r2SCAN run on SnPt3Y4 (Pmm2) finished: electrons per atom (filled shells, Sn 5p) = 3.1, band centre from the Fermi level (filled shells, Sn 5p) = -2.40 eV
r2SCAN run on Sn2CoAc (Cmcm) finished: electrons per atom (filled shells, Ac 6d) = 2.3, band centre from the Fermi level (filled shells, Ac 6d) = -2.66 eV, electrons per atom (filled shells, Ac 5f) = 0.4, band centre from the Fermi level (filled shells, Ac 5f) = -3.00 eV, electrons per atom (filled shells, Co 3d) = 7.9, band centre from the Fermi level (filled shells, Co 3d) = -1.84 eV
r2SCAN+rVV10 run on SnP2Se6 (R3) finished: electrons per atom (filled shells, Sn 5s) = 1.3, band centre from the valence band top (filled shells, Sn 5s) = -7.67 eV, electrons per atom (filled shells, Sn 5p) = 2.1, electrons per atom (filled shells, P 3p) = 3.0, electrons per atom (filled shells, Se 4p) = 4.3, band centre from the valence band top (filled shells, Se 4p) = -2.34 eV
r2SCAN+rVV10 run on BaMgAgBi2 (I-4m2) finished: electrons per atom (filled shells, Ba 5p) = 6.0, band centre from the Fermi level (filled shells, Ba 5p) = -14.06 eV, electrons per atom (filled shells, Ag 4d) = 9.9, band centre from the Fermi level (filled shells, Ag 4d) = -4.66 eV, electrons per atom (filled shells, Bi 6s) = 1.9, band centre from the Fermi level (filled shells, Bi 6s) = -10.83 eV
r2SCAN run on Zn2Ir2SrB (P4/mmm) finished: electrons per atom (filled shells, Ir 5d) = 8.2, band centre from the Fermi level (filled shells, Ir 5d) = -3.29 eV, electrons per atom (filled shells, Zn 3d) = 10, band centre from the Fermi level (filled shells, Zn 3d) = -7.30 eV, electrons per atom (filled shells, B 2p) = 2.7, band centre from the Fermi level (filled shells, B 2p) = -4.47 eV
r2SCAN run on Ac4Ce3LaN8 (R-3m) finished: electrons per atom (filled shells, La 5d) = 1.4, band centre from the Fermi level (filled shells, La 5d) = -2.41 eV, electrons per atom (filled shells, La 4f) = 0.2, band centre from the Fermi level (filled shells, La 4f) = -2.02 eV, electrons per atom (filled shells, Ce 5d) = 1.5, band centre from the Fermi level (filled shells, Ce 5d) = -2.53 eV
r2SCAN+U run on FeAl2P3O12 (P1) finished: electrons per atom (filled shells, O 2p) = 5.1, band centre from the valence band top (filled shells, O 2p) = -2.70 eV
r2SCAN run on Ti8C5O3 (R-3m) finished: electrons per atom (filled shells, Ti 3d) = 2.6, band centre from the Fermi level (filled shells, Ti 3d) = -3.70 eV, electrons per atom (filled shells, C 2p) = 3.4, band centre from the Fermi level (filled shells, C 2p) = -3.87 eV, electrons per atom (filled shells, O 2p) = 5.0, band centre from the Fermi level (filled shells, O 2p) = -6.71 eV
r2SCAN run on La2PtZn5 (Cmcm) finished: electrons per atom (filled shells, Zn 3d) = 10, band centre from the Fermi level (filled shells, Zn 3d) = -7.36 eV
r2SCAN run on ScCuTlS3 (P2_1/m) finished: electrons per atom (filled shells, S 3p) = 4.8, band centre from the Fermi level (filled shells, S 3p) = -2.49 eV
r2SCAN+rVV10 run on CsAuI2Cl2 (P21/c) finished: electrons per atom (filled shells, Cs 5p) = 6.0, band centre from the valence band top (filled shells, Cs 5p) = -6.99 eV, electrons per atom (filled shells, Au 5d) = 9.3, band centre from the valence band top (filled shells, Au 5d) = -4.00 eV, electrons per atom (filled shells, I 5p) = 5.3, band centre from the valence band top (filled shells, I 5p) = -1.16 eV
r2SCAN run on Y2MnAgC (P4/mmm) finished: electrons per atom (filled shells, C 2p) = 3.5, band centre from the Fermi level (filled shells, C 2p) = -2.76 eV
r2SCAN+rVV10 run on C6H6N4O3Pb (P-1) finished: electrons per atom (filled shells, Pb 6s) = 1.9, band centre from the valence band top (filled shells, Pb 6s) = -5.52 eV, electrons per atom (filled shells, Pb 6p) = 1.0, band centre from the valence band top (filled shells, Pb 6p) = -3.66 eV, electrons per atom (filled shells, C 2p) = 2.6, band centre from the valence band top (filled shells, C 2p) = -5.38 eV
r2SCAN run on Zn4Au6Ag (I-42m) finished: electrons per atom (filled shells, Ag 4d) = 9.8, band centre from the Fermi level (filled shells, Ag 4d) = -5.24 eV, electrons per atom (filled shells, Au 5d) = 9.8, band centre from the Fermi level (filled shells, Au 5d) = -4.71 eV, electrons per atom (filled shells, Zn 3d) = 10, band centre from the Fermi level (filled shells, Zn 3d) = -7.67 eV
r2SCAN run on ScMg2Rh4In (P4/mmm) finished: electrons per atom (filled shells, In 5p) = 2.4, band centre from the Fermi level (filled shells, In 5p) = -3.23 eV
r2SCAN run on AgCu3Ca2Ge4 (P-4m2) finished: electrons per atom (filled shells, Ge 4p) = 3.4, band centre from the Fermi level (filled shells, Ge 4p) = -2.93 eV
r2SCAN run on AgPd4Sr2Ge3 (P-4m2) finished: electrons per atom (filled shells, Ge 4p) = 3.1, band centre from the Fermi level (filled shells, Ge 4p) = -2.98 eV
r2SCAN run on InAu2Mg3 (P4/mmm) finished: electrons per atom (filled shells, Au 5d) = 9.8, band centre from the Fermi level (filled shells, Au 5d) = -5.15 eV, electrons per atom (filled shells, In 5s) = 1.5, band centre from the Fermi level (filled shells, In 5s) = -5.40 eV, electrons per atom (filled shells, In 5p) = 2.8, band centre from the Fermi level (filled shells, In 5p) = -2.96 eV
r2SCAN run on CoNb4Si (P4/mcc) finished: electrons per atom (filled shells, Nb 4d) = 4.2, band centre from the Fermi level (filled shells, Nb 4d) = -2.09 eV, electrons per atom (filled shells, Co 3d) = 7.8, band centre from the Fermi level (filled shells, Co 3d) = -2.16 eV, electrons per atom (filled shells, Si 3p) = 2.9, band centre from the Fermi level (filled shells, Si 3p) = -3.72 eV
r2SCAN run on high-temperature yttrium borohydride finished: electrons per atom (filled shells, Y 4d) = 1.5, band centre from the valence band top (filled shells, Y 4d) = -2.18 eV, electrons per atom (filled shells, B 2p) = 2.7, band centre from the valence band top (filled shells, B 2p) = -1.28 eV, electrons per atom (filled shells, H 1s) = 0.9, band centre from the valence band top (filled shells, H 1s) = -2.39 eV
r2SCAN run on Rb2U2O7 (P21/c) finished: electrons per atom (filled shells, Rb 4p) = 6.0, band centre from the valence band top (filled shells, Rb 4p) = -9.16 eV, electrons per atom (filled shells, U 6d) = 1.7, band centre from the valence band top (filled shells, U 6d) = -3.32 eV, electrons per atom (filled shells, U 5f) = 2.5, band centre from the valence band top (filled shells, U 5f) = -1.96 eV
r2SCAN run on CuSc8C4 (I4/m) finished: electrons per atom (filled shells, Sc 3d) = 1.7, band centre from the Fermi level (filled shells, Sc 3d) = -2.04 eV, electrons per atom (filled shells, Cu 3d) = 9.7, band centre from the Fermi level (filled shells, Cu 3d) = -2.53 eV, electrons per atom (filled shells, C 2p) = 3.5, band centre from the Fermi level (filled shells, C 2p) = -2.54 eV
r2SCAN+U run on PuK5F9 (Cmc2_1) finished: electrons per atom (filled shells, K 3p) = 6.0, band centre from the valence band top (filled shells, K 3p) = -10.59 eV, electrons per atom (filled shells, Pu 6d) = 1.2, band centre from the valence band top (filled shells, Pu 6d) = -3.13 eV, electrons per atom (filled shells, Pu 5f) = 4.5, band centre from the valence band top (filled shells, Pu 5f) = -0.96 eV
r2SCAN+rVV10 run on Ba2CeCu2Te5 (C2/m) finished: electrons per atom (filled shells, Ba 5p) = 6.0, band centre from the Fermi level (filled shells, Ba 5p) = -13.28 eV, electrons per atom (filled shells, Ce 5d) = 2.1, electrons per atom (filled shells, Ce 4f) = 1.2, band centre from the Fermi level (filled shells, Ce 4f) = -0.36 eV, electrons per atom (filled shells, Cu 3d) = 9.8
r2SCAN run on Au2PdZr (Pmmn) finished: electrons per atom (filled shells, Zr 4d) = 3.0, band centre from the Fermi level (filled shells, Zr 4d) = -3.03 eV, electrons per atom (filled shells, Pd 4d) = 9.3, band centre from the Fermi level (filled shells, Pd 4d) = -3.19 eV, electrons per atom (filled shells, Au 5d) = 9.6, band centre from the Fermi level (filled shells, Au 5d) = -5.07 eV
r2SCAN+rVV10 run on TiHgRb2S4 (Fddd) finished: electrons per atom (filled shells, Rb 4p) = 6.0, band centre from the valence band top (filled shells, Rb 4p) = -10.67 eV, electrons per atom (filled shells, Hg 5d) = 9.9, band centre from the valence band top (filled shells, Hg 5d) = -6.79 eV, electrons per atom (filled shells, Ti 3d) = 2.7, electrons per atom (filled shells, S 3p) = 4.9
r2SCAN+U run on Ag2NiPdO4 (P2/m) finished: electrons per atom (filled shells, Ag 4d) = 9.7, band centre from the Fermi level (filled shells, Ag 4d) = -4.06 eV, electrons per atom (filled shells, Ni 3d) = 8.2, band centre from the Fermi level (filled shells, Ni 3d) = -3.25 eV, electrons per atom (filled shells, Pd 4d) = 7.9, band centre from the Fermi level (filled shells, Pd 4d) = -4.80 eV
r2SCAN run on Ta2Hf4C3As3 (C2/c) finished: electrons per atom (filled shells, Hf 5d) = 3.0, electrons per atom (filled shells, Ta 5d) = 3.8, band centre from the Fermi level (filled shells, Ta 5d) = -3.33 eV, electrons per atom (filled shells, C 2p) = 3.3, band centre from the Fermi level (filled shells, C 2p) = -3.90 eV, electrons per atom (filled shells, As 4s) = 1.5
r2SCAN run on PtLa8Ge5 (I-4) finished: electrons per atom (filled shells, Ge 4s) = 1.4, band centre from the Fermi level (filled shells, Ge 4s) = -7.62 eV, electrons per atom (filled shells, Ge 4p) = 3.0, band centre from the Fermi level (filled shells, Ge 4p) = -1.43 eV
r2SCAN run on Nd6N3S4Cl (Pnma) finished: electrons per atom (filled shells, Cl 3p) = 5.4, band centre from the valence band top (filled shells, Cl 3p) = -5.10 eV
r2SCAN+rVV10 run on Eu2SiSe4 (P2_1/m) finished: electrons per atom (filled shells, Eu 5d) = 1.3, electrons per atom (filled shells, Eu 4f) = 7.0, band centre from the valence band top (filled shells, Eu 4f) = -0.23 eV, electrons per atom (filled shells, Si 3p) = 2.3, electrons per atom (filled shells, Se 4p) = 4.6, band centre from the valence band top (filled shells, Se 4p) = -4.00 eV
r2SCAN run on Gd2Pt3InGa4 (Cmc21) finished: electrons per atom (filled shells, Ga 4p) = 2.1, band centre from the Fermi level (filled shells, Ga 4p) = -3.34 eV